Calculated properties

CoLa₈BaSi₆O₂₆ (P3) was studied in r²SCAN, where its theoretical VBM–CBM gap equals 2.1 eV. zinc-blende AlP was studied in DD-r2SCANH, where its theoretical VBM–CBM gap equals 2.6 eV. As measured, it has a band gap of 2.5 eV (0 K). Within r2SCAN+rVV10, Ba₆Sb₃O₂ (I4/mmm) is found to have a theoretical VBM–CBM gap of 0.0 eV. Within evGW0, GaZn₂O₂N (Cmc2₁) is found to have a theoretical VBM–CBM gap of 3.1 eV. Ca3AsN (Pnma) was studied in r2SCANh, where its theoretical VBM–CBM gap equals 1.8 eV. Within r2SCANh, Cu₁₆YbBa₇O₁₆ (I4̄2m) is found to have a theoretical VBM–CBM gap of 0.3 eV. Within r²SCAN, SnCoSc (Pnma) is found to have a theoretical VBM–CBM gap of 0.0 eV. Ti2CuN (P63/mmc) was studied in HSE06, where its theoretical VBM–CBM gap equals 0.0 eV. Ni15Si24Bi (P3m1) was studied in r²SCAN, where its theoretical VBM–CBM gap equals 0.0 eV. wurtz-stannite CdLi₂GeO₄ was studied in HSE06, where its theoretical VBM–CBM gap equals 4.2 eV. Pb₄(CO₃)I₆·H₂O (P2₁/m) was studied in HSE06, where its theoretical VBM–CBM gap equals 2.9 eV. YAgTeS (P21) was studied in HSE06, where its theoretical VBM–CBM gap equals 1.5 eV.